Computed values

formula & symmetry & case & functional & remark & result \\
\hline
wurtzite AlN & P63mc & Na on Al's site, charge -2, no free-carrier scattering, 1e20 defects/cm³ & r2SCAN + T-matrix and Boltzmann transport & this method missed its lab check on dopants that give free carriers; the defect's scattering is probably a little low & mean phonon-defect scattering rate at 2 THz (force-constant perturbation only) 0.51 ns⁻¹; mean phonon-defect scattering rate at 3 THz (force-constant perturbation only) 3.0 ns⁻¹; mean phonon-defect scattering rate at 4 THz (force-constant perturbation only) 15 ns⁻¹; mean phonon-defect scattering rate at 6 THz (force-constant perturbation only) 190 ns⁻¹; mean phonon-defect scattering rate at 8 THz (force-constant perturbation only) 120 ns⁻¹; mean phonon-defect scattering rate at 12 THz (force-constant perturbation only) 110 ns⁻¹ \\
zinc indium gallium oxide (ZnInGaO₄) & R3m, No. 160 & S at the O position, ordered model, O site with 1 Ga and 3 Zn nearest neighbors, neutral defect density 1e20 cm⁻³ & r2SCAN + T-matrix and Boltzmann transport & this method missed its lab check; the real, disordered material conducts heat much less well & mean phonon-defect scattering rate at 0.5 THz (force-constant perturbation only) 0.0043 ns⁻¹; mean phonon-defect scattering rate at 1 THz (force-constant perturbation only) 0.081 ns⁻¹; mean phonon-defect scattering rate at 1.5 THz (force-constant perturbation only) 0.64 ns⁻¹; mean phonon-defect scattering rate at 2 THz (force-constant perturbation only) 4.9 ns⁻¹; mean phonon-defect scattering rate at 3 THz (force-constant perturbation only) 45 ns⁻¹; mean phonon-defect scattering rate at 4 THz (force-constant perturbation only) 36 ns⁻¹ \\
c-BN & - & C at the B position, 1E20 defects/cc, defect charge +1, free-carrier scattering off & r2SCAN + T-matrix and Boltzmann transport & this method missed its lab check on dopants that give free carriers; the defect's scattering is probably a little low & mean phonon-defect scattering rate at 3 THz (force-constant perturbation only) 0.0036 ns⁻¹; mean phonon-defect scattering rate at 4 THz (force-constant perturbation only) 0.013 ns⁻¹; mean phonon-defect scattering rate at 6 THz (force-constant perturbation only) 0.079 ns⁻¹; mean phonon-defect scattering rate at 8 THz (force-constant perturbation only) 0.27 ns⁻¹; mean phonon-defect scattering rate at 12 THz (force-constant perturbation only) 1.6 ns⁻¹; mean phonon-defect scattering rate at 16 THz (force-constant perturbation only) 6.5 ns⁻¹ \\
4H-SiC & - & F at the C position, 4H phase, 1×10²⁰ cm⁻³ of off-center F_C(h) in the +1 charge state, without electron-phonon scattering & HSE06 (partly with r2SCAN force constants) + T-matrix and Boltzmann transport & the same calculation in r2SCAN missed its lab check on dopants that give free carriers; the defect's scattering is probably a little low; from a small supercell, whose images affect the defect strongly & mean phonon-defect scattering rate at 2 THz (force-constant perturbation only) 0.99 ns⁻¹; mean phonon-defect scattering rate at 3 THz (force-constant perturbation only) 7.1 ns⁻¹; mean phonon-defect scattering rate at 4 THz (force-constant perturbation only) 42 ns⁻¹; mean phonon-defect scattering rate at 6 THz (force-constant perturbation only) 200 ns⁻¹; mean phonon-defect scattering rate at 8 THz (force-constant perturbation only) 110 ns⁻¹; mean phonon-defect scattering rate at 12 THz (force-constant perturbation only) 95 ns⁻¹ \\
beta-Si₃N₄ & - & Mg at the Si position, neutral defect with 2 unpaired electrons, concentration 1 × 10²⁰ cm⁻³ & HSE06 (partly with r2SCAN force constants) + T-matrix and Boltzmann transport & the same calculation in r2SCAN missed its lab check; leaves out scattering by the defect's spin or reorientation; this method makes the pure crystal's conductivity far too high; the force constants are rough & mean phonon-defect scattering rate at 2 THz (force-constant perturbation only) 3.9 ns⁻¹; mean phonon-defect scattering rate at 3 THz (force-constant perturbation only) 46 ns⁻¹; mean phonon-defect scattering rate at 4 THz (force-constant perturbation only) 97 ns⁻¹; mean phonon-defect scattering rate at 6 THz (force-constant perturbation only) 330 ns⁻¹; mean phonon-defect scattering rate at 8 THz (force-constant perturbation only) 220 ns⁻¹; mean phonon-defect scattering rate at 12 THz (force-constant perturbation only) 170 ns⁻¹ \\
gallium phosphide (GaP) & - & Sb at the P position, N_defect = 1E+20 cm-3, zero defect charge & r2SCAN + T-matrix and Boltzmann transport & this method missed its lab check & mean phonon-defect scattering rate at 0.5 THz (force-constant perturbation only) 0.0010 ns⁻¹; mean phonon-defect scattering rate at 1 THz (force-constant perturbation only) 0.019 ns⁻¹; mean phonon-defect scattering rate at 1.5 THz (force-constant perturbation only) 0.15 ns⁻¹; mean phonon-defect scattering rate at 2 THz (force-constant perturbation only) 0.95 ns⁻¹; mean phonon-defect scattering rate at 3 THz (force-constant perturbation only) 24 ns⁻¹ \\
β-Ga₂O₃ & - & B at the Ga position, B shifted from the tet. Ga position on relaxation, uncharged, defect conc. 1E20 cm-3 & HSE06 (partly with r2SCAN force constants) + T-matrix and Boltzmann transport & the same calculation in r2SCAN missed its lab check & mean phonon-defect scattering rate at 1.5 THz (force-constant perturbation only) 1.7 ns⁻¹; mean phonon-defect scattering rate at 2 THz (force-constant perturbation only) 5.7 ns⁻¹; mean phonon-defect scattering rate at 3 THz (force-constant perturbation only) 32 ns⁻¹; mean phonon-defect scattering rate at 4 THz (force-constant perturbation only) 66 ns⁻¹; mean phonon-defect scattering rate at 6 THz (force-constant perturbation only) 78 ns⁻¹ \\
α-Al2O3 & R-3c & Si on O's site, charge +4, Si relaxed off the site, like an interstitial beside a vacancy, no free-carrier scattering, 1e20 defects/cm³ & r2SCAN + T-matrix and Boltzmann transport & this method missed its lab check on dopants that give free carriers; the defect's scattering is probably a little low & mean phonon-defect scattering rate at 2 THz (force-constant perturbation only) 3.4 ns⁻¹; mean phonon-defect scattering rate at 3 THz (force-constant perturbation only) 19 ns⁻¹; mean phonon-defect scattering rate at 4 THz (force-constant perturbation only) 120 ns⁻¹; mean phonon-defect scattering rate at 6 THz (force-constant perturbation only) 340 ns⁻¹; mean phonon-defect scattering rate at 8 THz (force-constant perturbation only) 300 ns⁻¹; mean phonon-defect scattering rate at 12 THz (force-constant perturbation only) 290 ns⁻¹ \\
cubic BAs & F-43m & Cr on B's site, charge +1, 2 unpaired electrons, no free-carrier scattering, 1e20 defects/cm³ & PBEsol (partly with r2SCAN force constants) + T-matrix and Boltzmann transport & the same calculation in r2SCAN missed its lab check on dopants that give free carriers; leaves out scattering by the defect's spin or reorientation; from a small supercell, whose images affect the defect strongly & mean phonon-defect scattering rate at 1.5 THz (force-constant perturbation only) 0.98 ns⁻¹; mean phonon-defect scattering rate at 2 THz (force-constant perturbation only) 3.9 ns⁻¹; mean phonon-defect scattering rate at 3 THz (force-constant perturbation only) 130 ns⁻¹; mean phonon-defect scattering rate at 4 THz (force-constant perturbation only) 130 ns⁻¹; mean phonon-defect scattering rate at 6 THz (force-constant perturbation only) 65 ns⁻¹; mean phonon-defect scattering rate at 8 THz (force-constant perturbation only) 49 ns⁻¹ \\
gallium nitride (GaN) & - & interstitial Ni atom, 1 × 10^20 defects per cm^3, each with charge +2 and 2 unpaired electrons, no phonon scattering by free carriers & PBEsol (partly with r2SCAN force constants) + T-matrix and Boltzmann transport & the same calculation in r2SCAN missed its lab check on dopants that give free carriers; the defect's scattering is probably a little low; leaves out scattering by the defect's spin or reorientation & mean phonon-defect scattering rate at 1 THz (force-constant perturbation only) 0.043 ns⁻¹; mean phonon-defect scattering rate at 1.5 THz (force-constant perturbation only) 0.28 ns⁻¹; mean phonon-defect scattering rate at 2 THz (force-constant perturbation only) 1.2 ns⁻¹; mean phonon-defect scattering rate at 3 THz (force-constant perturbation only) 20 ns⁻¹; mean phonon-defect scattering rate at 4 THz (force-constant perturbation only) 120 ns⁻¹; mean phonon-defect scattering rate at 6 THz (force-constant perturbation only) 93 ns⁻¹ \\
zinc-blende BP & F-43m & C on P's site, charge -1, no free-carrier scattering, 1e20 defects/cm³ & HSE06 (partly with r2SCAN force constants) + T-matrix and Boltzmann transport & the same calculation in r2SCAN missed its lab check on dopants that give free carriers; from a small supercell, whose images affect the defect strongly & mean phonon-defect scattering rate at 1.5 THz (force-constant perturbation only) 0.00087 ns⁻¹; mean phonon-defect scattering rate at 2 THz (force-constant perturbation only) 0.0037 ns⁻¹; mean phonon-defect scattering rate at 3 THz (force-constant perturbation only) 0.032 ns⁻¹; mean phonon-defect scattering rate at 4 THz (force-constant perturbation only) 0.16 ns⁻¹; mean phonon-defect scattering rate at 6 THz (force-constant perturbation only) 1.6 ns⁻¹; mean phonon-defect scattering rate at 8 THz (force-constant perturbation only) 7.6 ns⁻¹ \\
indium phosphide (InP) & - & W at the In position, 1 × 10^20 defects per cm^3, each with charge +1 and 2 unpaired electrons, no phonon scattering by free carriers & r2SCAN + T-matrix and Boltzmann transport & this method missed its lab check on dopants that give free carriers; the defect's scattering is probably a little low; leaves out scattering by the defect's spin or reorientation & mean phonon-defect scattering rate at 0.5 THz (force-constant perturbation only) 0.0078 ns⁻¹; mean phonon-defect scattering rate at 1 THz (force-constant perturbation only) 0.34 ns⁻¹; mean phonon-defect scattering rate at 1.5 THz (force-constant perturbation only) 6.0 ns⁻¹; mean phonon-defect scattering rate at 2 THz (force-constant perturbation only) 30 ns⁻¹; mean phonon-defect scattering rate at 3 THz (force-constant perturbation only) 58 ns⁻¹ \\
aluminum antimonide (AlSb) & - & Mg at the Al position, 1E20 defects/cc, defect charge -1, free-carrier scattering off & HSE06 (partly with r2SCAN force constants) + T-matrix and Boltzmann transport & the same calculation in r2SCAN missed its lab check on dopants that give free carriers; the defect's scattering is probably a little low & mean phonon-defect scattering rate at 0.5 THz (force-constant perturbation only) 0.029 ns⁻¹; mean phonon-defect scattering rate at 1 THz (force-constant perturbation only) 0.65 ns⁻¹; mean phonon-defect scattering rate at 1.5 THz (force-constant perturbation only) 16 ns⁻¹; mean phonon-defect scattering rate at 2 THz (force-constant perturbation only) 60 ns⁻¹; mean phonon-defect scattering rate at 3 THz (force-constant perturbation only) 30 ns⁻¹ \\
magnesium oxide (MgO) & - & interstitial Zn atom, 1E20 defects/cc, defect charge +2, free-carrier scattering off & PBEsol (partly with r2SCAN force constants) + T-matrix and Boltzmann transport & the same calculation in r2SCAN missed its lab check on dopants that give free carriers; the defect's scattering is probably a little low & mean phonon-defect scattering rate at 2 THz (force-constant perturbation only) 560 ns⁻¹; mean phonon-defect scattering rate at 3 THz (force-constant perturbation only) 590 ns⁻¹; mean phonon-defect scattering rate at 4 THz (force-constant perturbation only) 580 ns⁻¹; mean phonon-defect scattering rate at 6 THz (force-constant perturbation only) 320 ns⁻¹; mean phonon-defect scattering rate at 8 THz (force-constant perturbation only) 200 ns⁻¹; mean phonon-defect scattering rate at 12 THz (force-constant perturbation only) 320 ns⁻¹ \\
diamond (C) & - & interstitial Fe atom, 1 × 10²⁰ cm⁻³ defects in the +1 charge state, 1 unpaired electron each, excluding scattering by free carriers & PBEsol (partly with r2SCAN force constants) + T-matrix and Boltzmann transport & the same calculation in r2SCAN missed its lab check on dopants that give free carriers; leaves out scattering by the defect's spin or reorientation; from a small supercell, whose images affect the defect strongly & mean phonon-defect scattering rate at 4 THz (force-constant perturbation only) 1.6 ns⁻¹; mean phonon-defect scattering rate at 6 THz (force-constant perturbation only) 11 ns⁻¹; mean phonon-defect scattering rate at 8 THz (force-constant perturbation only) 49 ns⁻¹; mean phonon-defect scattering rate at 12 THz (force-constant perturbation only) 250 ns⁻¹; mean phonon-defect scattering rate at 16 THz (force-constant perturbation only) 210 ns⁻¹; mean phonon-defect scattering rate at 24 THz (force-constant perturbation only) 200 ns⁻¹ \\
zincblende GeSi & F-43m, No. 216 & interstitial Na atom, ordered cell, defect charge +1, defect density 1e20 cm⁻³, scattering by free carriers not included & PBEsol (partly with r2SCAN force constants) + T-matrix and Boltzmann transport & the same calculation in r2SCAN missed its lab check on dopants that give free carriers; the real, disordered material conducts heat much less well & mean phonon-defect scattering rate at 0.5 THz (force-constant perturbation only) 0.0039 ns⁻¹; mean phonon-defect scattering rate at 1 THz (force-constant perturbation only) 0.071 ns⁻¹; mean phonon-defect scattering rate at 1.5 THz (force-constant perturbation only) 0.46 ns⁻¹; mean phonon-defect scattering rate at 2 THz (force-constant perturbation only) 3.5 ns⁻¹; mean phonon-defect scattering rate at 3 THz (force-constant perturbation only) 59 ns⁻¹; mean phonon-defect scattering rate at 4 THz (force-constant perturbation only) 84 ns⁻¹ \\
Ge & - & substitutional Ga, 1E20 defects/cc, defect charge -1, free-carrier scattering off & PBEsol (partly with r2SCAN force constants) + T-matrix and Boltzmann transport & the same calculation in r2SCAN missed its lab check on dopants that give free carriers; the host's gap nearly or wholly closes in this functional & mean phonon-defect scattering rate at 0.5 THz (force-constant perturbation only) 0.0046 ns⁻¹; mean phonon-defect scattering rate at 1 THz (force-constant perturbation only) 0.084 ns⁻¹; mean phonon-defect scattering rate at 1.5 THz (force-constant perturbation only) 0.90 ns⁻¹; mean phonon-defect scattering rate at 2 THz (force-constant perturbation only) 11 ns⁻¹; mean phonon-defect scattering rate at 3 THz (force-constant perturbation only) 11 ns⁻¹; mean phonon-defect scattering rate at 4 THz (force-constant perturbation only) 0.43 ns⁻¹ \\
wurtzite BeO & - & Zn at the Be position, N_defect = 1E+20 cm-3, zero defect charge & r2SCAN + T-matrix and Boltzmann transport & this method missed its lab check & mean phonon-defect scattering rate at 3 THz (force-constant perturbation only) 0.35 ns⁻¹; mean phonon-defect scattering rate at 4 THz (force-constant perturbation only) 1.3 ns⁻¹; mean phonon-defect scattering rate at 6 THz (force-constant perturbation only) 11 ns⁻¹; mean phonon-defect scattering rate at 8 THz (force-constant perturbation only) 81 ns⁻¹; mean phonon-defect scattering rate at 12 THz (force-constant perturbation only) 70 ns⁻¹; mean phonon-defect scattering rate at 16 THz (force-constant perturbation only) 45 ns⁻¹ \\
gallium arsenide (GaAs) & - & Pd at the Ga position, 1E20 defects/cc, defect charge -1, free-carrier scattering off & HSE06 (partly with r2SCAN force constants) + T-matrix and Boltzmann transport & the same calculation in r2SCAN missed its lab check on dopants that give free carriers; the defect's scattering is probably a little low; rough, as its electronic state depends on the k-points; rough, as an atom is too loosely held to be harmonic; the force constants are rough & mean phonon-defect scattering rate at 0.5 THz (force-constant perturbation only) 0.26 ns⁻¹; mean phonon-defect scattering rate at 1 THz (force-constant perturbation only) 11 ns⁻¹; mean phonon-defect scattering rate at 1.5 THz (force-constant perturbation only) 38 ns⁻¹; mean phonon-defect scattering rate at 2 THz (force-constant perturbation only) 79 ns⁻¹; mean phonon-defect scattering rate at 3 THz (force-constant perturbation only) 57 ns⁻¹; mean phonon-defect scattering rate at 4 THz (force-constant perturbation only) 11 ns⁻¹ \\
monoclinic HfO2 & P21/c & C on O's site, threefold O site, charge +4, C relaxed off the site, like an interstitial beside a vacancy, no free-carrier scattering, 1e20 defects/cm³ & r2SCAN + T-matrix and Boltzmann transport & this method missed its lab check on dopants that give free carriers; the defect's scattering is probably a little low; the host's anharmonic force constants fit less well than usual & mean phonon-defect scattering rate at 1.5 THz (force-constant perturbation only) 16 ns⁻¹; mean phonon-defect scattering rate at 2 THz (force-constant perturbation only) 59 ns⁻¹; mean phonon-defect scattering rate at 3 THz (force-constant perturbation only) 110 ns⁻¹; mean phonon-defect scattering rate at 4 THz (force-constant perturbation only) 130 ns⁻¹; mean phonon-defect scattering rate at 6 THz (force-constant perturbation only) 160 ns⁻¹; mean phonon-defect scattering rate at 8 THz (force-constant perturbation only) 180 ns⁻¹ \\
zinc oxide (ZnO) & - & B at the Zn position, 1E20 defects/cc, defect charge +1, free-carrier scattering off & PBEsol (partly with r2SCAN force constants) + T-matrix and Boltzmann transport & the same calculation in r2SCAN missed its lab check on dopants that give free carriers; the defect's scattering is probably a little low; the longest shear waves are probably too slow & mean phonon-defect scattering rate at 0.5 THz (force-constant perturbation only) 0.054 ns⁻¹; mean phonon-defect scattering rate at 1 THz (force-constant perturbation only) 0.58 ns⁻¹ \\
bixbyite In₂O₃ & - & Cu at the In position, 1×10²⁰ uncharged defects per cm³ on S₆ indium positions, spin state with 2S = 2 & HSE06 (partly with r2SCAN force constants) + T-matrix and Boltzmann transport & the same calculation in r2SCAN missed its lab check; leaves out scattering by the defect's spin or reorientation & mean phonon-defect scattering rate at 0.5 THz (force-constant perturbation only) 0.0062 ns⁻¹; mean phonon-defect scattering rate at 1 THz (force-constant perturbation only) 0.084 ns⁻¹; mean phonon-defect scattering rate at 1.5 THz (force-constant perturbation only) 0.40 ns⁻¹; mean phonon-defect scattering rate at 2 THz (force-constant perturbation only) 1.3 ns⁻¹; mean phonon-defect scattering rate at 3 THz (force-constant perturbation only) 15 ns⁻¹; mean phonon-defect scattering rate at 4 THz (force-constant perturbation only) 25 ns⁻¹ \\
indium nitride (InN) & - & Al at the In position, N_defect = 1E+20 cm-3, zero defect charge & HSE06 (partly with r2SCAN force constants) + T-matrix and Boltzmann transport & the same calculation in r2SCAN missed its lab check & mean phonon-defect scattering rate at 0.5 THz (force-constant perturbation only) 0.0054 ns⁻¹; mean phonon-defect scattering rate at 1 THz (force-constant perturbation only) 0.088 ns⁻¹; mean phonon-defect scattering rate at 1.5 THz (force-constant perturbation only) 0.48 ns⁻¹; mean phonon-defect scattering rate at 2 THz (force-constant perturbation only) 1.7 ns⁻¹; mean phonon-defect scattering rate at 3 THz (force-constant perturbation only) 21 ns⁻¹; mean phonon-defect scattering rate at 4 THz (force-constant perturbation only) 34 ns⁻¹ \\